Simulation summary

With r2SCAN meta-GGA, we obtain for BaCaAuAs [F-43m] a mean electron effective mass of 0.16 m_e.

With HSE06 hybrid DFT, we obtain for Mg2Zn4Se5Te [P3m1, no. 156] a mean electron effective mass of 0.16 m_e.

With OFR2, we obtain for PbCdSSe [R3m, no. 160] a mean electron effective mass of 0.22 m_e.

Calculations on Sr4SbCl5 [Immm, no. 71] with r2SCAN meta-GGA yield a mean electron effective mass of 0.43 m_e.

With r2SCAN meta-GGA, we obtain for CdZn2S3 [I-4m2, no. 119] (+1.5% (001) biaxial strain) a mean electron effective mass of 0.18 m_e.

Calculations on Mg2Zn4Se3Te3 [P3m1, no. 156] with DFT (PBEsol) yield a mean electron effective mass of 0.11 m_e.

With SCAN+rVV10, we obtain for SrPbO2 [Pmc21] a mean electron effective mass of 0.33 m_e.

With DFT-LDA, we obtain for CsCaLaCl6 [P312, no. 149] (remark: doubtful: it relaxed to a cell whose proportions differ from the given one's by over 8%) a mean electron effective mass of 3.47 m_e.